DFT results

1. AsTe2 (C2/m): rVV10 DOS within ~0.2 eV of EF 0.454 states/eV per atom
2. InPtAl5 (P4/mmm): HISS (remark: doubtful: the k-mesh, or the interpolation on it, may be too coarse) DOS within ~0.2 eV of EF 0.320 states/eV per atom
3. RhCuAl4 (R-3m): r2SCAN DOS within ~0.2 eV of EF 0.344 states/eV per atom, direction-averaged ωp 6.951 eV, in-plane Drude plasma frequency 7.288 eV, ωp ∥ c 6.221 eV, direction-averaged ρλ 9.958 10⁻¹⁶ Ω m², in-plane ρλ product 9.042 10⁻¹⁶ Ω m²
4. Li3ScBi2 (P-3m1): LDA DOS within ~0.2 eV of EF 0.174 states/eV per atom
5. Sc2PBi (P63/mmc), at 2 GPa: LDA DOS within ~0.2 eV of EF 0.545 states/eV per atom
6. V3C2N (Immm), (001) biaxial strain, ε = +1%: MS-PBEl DOS within ~0.2 eV of EF 0.619 states/eV per atom
7. Sc2Zn (Cmcm): HSE06 DOS within ~0.2 eV of EF 0.742 states/eV per atom
8. V3HfCN3 (I4mm), same cell size and shape as Ti3HfCN3: AM05 DOS within ~0.2 eV of EF 0.852 states/eV per atom, near-EF spin polarization 11.01 %, largest atomic spin magnetic moment 0.323 μB
9. Ti4GaC2As (P-6m2): SOGGA DOS within ~0.2 eV of EF 0.527 states/eV per atom
10. PtAl3 (P-3m1): M06-SX DOS within ~0.2 eV of EF 0.222 states/eV per atom, average band velocity magnitude at EF 9.123 10⁵ m/s
11. ReNi5 (P-62m): OFR2 DOS within ~0.2 eV of EF 1.311 states/eV per atom
12. Ta2Ge (I4/mcm): HSE06 DOS within ~0.2 eV of EF 0.439 states/eV per atom
13. hexagonal WC (P-6m2), +4.5% shear strain between [0001] and [11-20]: PBEsol DOS within ~0.2 eV of EF 0.152 states/eV per atom, average band velocity magnitude at EF 5.333 10⁵ m/s, ΔE vs. the undeformed cell 20.87 meV per atom, shear stress τ 14.36 GPa
14. MoPt2 (Immm), -3% uniaxial strain along [010]: HSEsol+SOC DOS within ~0.2 eV of EF 0.456 states/eV per atom, average band velocity magnitude at EF 6.189 10⁵ m/s, ΔE vs. the undeformed cell 13.29 meV per atom, σ_uniaxial (tensile > 0) -9.412 GPa
15. Cs2HgF5 (P4/mmm): LDA DOS within ~0.2 eV of EF 0.692 states/eV per atom
16. Ta2Sn (I4/mmm): HSE12s DOS within ~0.2 eV of EF 0.323 states/eV per atom, average band velocity magnitude at EF 6.535 10⁵ m/s
17. Ti3CuRh2 (P4/mmm): r2SCAN DOS within ~0.2 eV of EF 1.044 states/eV per atom
18. ω-Ti, uniaxial [1-100] strain of -2.4%: rSCAN (remark: doubtful: the average over energy may be far from the value at the Fermi level itself, and can even change the other way) DOS within ~0.2 eV of EF 0.833 states/eV per atom
19. ScZr3C (Pm-3m), same cell size and shape as ScZr3O: HSE06 (remark: doubtful) DOS within ~0.2 eV of EF 0.728 states/eV per atom
20. ordered Ge0.5Si3.5C (R3m), (0001) biaxial strain, ε = -1%: optB88-vdW DOS within ~0.2 eV of EF 0.111 states/eV per atom
21. SrZn3Al (I4mm): PBEsol DOS within ~0.2 eV of EF 0.469 states/eV per atom, shear modulus (VRH average) 27.14 GPa, VRH Young's modulus 70.35 GPa, single-crystal elastic constant C11 102.6 GPa, single-crystal elastic constant C12 16.94 GPa, single-crystal elastic constant C13 49.41 GPa
22. HfRhPtZn (I-4m2): WC DOS within ~0.2 eV of EF 0.282 states/eV per atom, average band velocity magnitude at EF 7.353 10⁵ m/s
23. A15 Mo3Sn (Pm-3n): LDA DOS within ~0.2 eV of EF 0.587 states/eV per atom
24. ScAg2Zn3 (P6/mmm): HSE06 DOS within ~0.2 eV of EF 0.373 states/eV per atom, shear modulus (VRH average) 48.57 GPa, VRH Young's modulus 123.4 GPa, single-crystal elastic constant C11 149.0 GPa, single-crystal elastic constant C12 62.53 GPa, single-crystal elastic constant C13 47.07 GPa
25. TiPdAuIn (F-43m): r2SCAN DOS within ~0.2 eV of EF 0.566 states/eV per atom, average band velocity magnitude at EF 4.442 10⁵ m/s, direction-averaged ωp 4.318 eV, direction-averaged ρλ 12.95 10⁻¹⁶ Ω m²
26. IrCo7 (Fm-3m): r2SCAN+SOC DOS within ~0.2 eV of EF 0.731 states/eV per atom, largest atomic spin magnetic moment 1.958 μB, largest magnitude of the atomic orbital moment μL 0.104 μB
27. YNiGa2 (R-3m), same cell size and shape as YNiSi2: r2SCAN DOS within ~0.2 eV of EF 0.441 states/eV per atom, average band velocity magnitude at EF 5.376 10⁵ m/s, direction-averaged ωp 4.939 eV, in-plane Drude plasma frequency 5.646 eV, ωp ∥ c 3.067 eV, direction-averaged ρλ 12.99 10⁻¹⁶ Ω m²
28. CdSe (P6_3/mmc): PBEsol DOS within ~0.2 eV of EF 0.053 states/eV per atom
29. TiPdAl (P63/mmc), +1% biaxial strain in the (0001) plane: PBEsol DOS within ~0.2 eV of EF 0.686 states/eV per atom, ΔE vs. the undeformed cell 2.713 meV per atom, average in-plane stress (tensile positive) 2.946 GPa
30. inverse Heusler Mn2FeGa (F-43m), (001) biaxial strain, ε∥ = -3%, ε⊥ = 0: LDA (remark: doubtful) DOS within ~0.2 eV of EF 1.152 states/eV per atom, average band velocity magnitude at EF 1.242 10⁵ m/s, near-EF spin polarization 80.58 %, largest atomic spin magnetic moment 2.305 μB
31. Hf2GeN (P6_3/mmc), same cell size and shape as Ti2GeN: HSE06 DOS within ~0.2 eV of EF 0.237 states/eV per atom
32. CrCoPd2 (P4/mmm): WC DOS within ~0.2 eV of EF 1.778 states/eV per atom, average band velocity magnitude at EF 2.199 10⁵ m/s, near-EF spin polarization -2.34 %, largest atomic spin magnetic moment 2.836 μB